Crystal & Symmetry & Case & Theory & Remark & Result \\
\hline
monoclinic BaCaSe4Sr2 & P2/m & at 300 kelvin & r2SCAN+rVV10 & - & cubic force at classical thermal amplitudes (% of harmonic) 18; four-phonon scattering as a percentage of all scattering of heat-carrying phonons 11; coherence contribution to lattice thermal conductivity in percent 3 \\
CdGaSbTe & R3m & - & r2SCAN+rVV10 & - & highest phonon frequency ω_max 219 cm-1; highest zone-centre LO frequency 219 cm-1; average phonon frequency 123 cm-1; Debye temperature θ_D from the average phonon frequency 236 K; largest phonon band gap 7 cm-1; zero-point energy 22.8 meV atom⁻¹ \\
MgCdTe2 & Pmc21 & - & r²SCAN & signs depend on the cell's orientation & second-order non-linear optical coefficient d33 -30.1 pm/V; second-order non-linear optical coefficient d32 13.2 pm/V; second-order non-linear optical coefficient d31 12.8 pm/V \\
monoclinic NaNd2O6Os & P21/c & - & HSE06 & - & ε_∞ 4.39; RI 2.10; birefringence Δn 0.059; reflectance R (hν < E_g) 0.125; electronic polarisability 16.5 Å³ per formula unit \\
CuIn2AsTe2 & I-4m2 & at 300 K & r2SCAN+rVV10 & - & frequency at 50% cumulative lattice thermal conductivity 34 cm-1; frequency at 90% cumulative lattice thermal conductivity 72 cm-1 \\
orthorhombic Ba2O4Si & - & at 300 kelvin & r²SCAN & - & frequency at 50% cumulative lattice thermal conductivity 47 cm-1; frequency at 90% cumulative lattice thermal conductivity 241 cm-1 \\
monoclinic Ca2O8Sn3 & C2/m & electrons & r2SCAN+SOC & - & Seebeck coefficient (1e+18 cm⁻³ doping, 600 K) -459 μV K⁻¹; Seebeck coefficient (1e+19 cm⁻³ doping, 600 K) -264 μV K⁻¹; Seebeck coefficient (1e+20 cm⁻³ doping, 600 K) -101 μV K⁻¹ \\
SrCrO4 & I41/a & electrons & HSE06+SOC & - & Seebeck coefficient (1e+18 cm⁻³ doping, 300 K) -622 μV K⁻¹; Seebeck coefficient (1e+19 cm⁻³ doping, 300 K) -425 μV K⁻¹; Seebeck coefficient (1e+20 cm⁻³ doping, 300 K) -239 μV K⁻¹; Seebeck coefficient (1e+21 cm⁻³ doping, 300 K) -115 μV K⁻¹ \\
trigonal Au3CsSe2 & P-3m1 & holes & r2SCAN+SOC & - & maximum PF/τ at 300 K with a Seebeck coefficient of at least 100 μV/K in magnitude 6.4 ×10¹⁰ W/(m K² s) \\
orthorhombic Ge3HoNi & Cmmm & - & r²SCAN & - & ρ_a(300 K) 20 μΩ cm; b-axis resistivity at 300 K 89 μΩ cm; electrical resistivity along the c axis at 300 K 24 μΩ cm \\
Mn2GeO4 & Pbam & at 300 K & r2SCAN+U & - & lattice thermal conductivity 8.7 W/m-K; κ_L (isotopically pure) 8.7 W/m-K; κ_lat (grain size 100 nm) 6.4 W/m-K; thermal diffusivity due to phonons 2.8 mm²/s; ρc_v 3.12 MJ/(m³ K); anharmonic phonon linewidth as a percentage of phonon frequency (weighted by heat capacity) 2.3 \\
AgTaP2O6(P2O7) & P212121 & - & HSE06 & - & ε_∞ 2.85; RI 1.69; birefringence Δn 0.018; reflectance R (hν < E_g) 0.065; electronic polarisability 23.4 Å³ per formula unit \\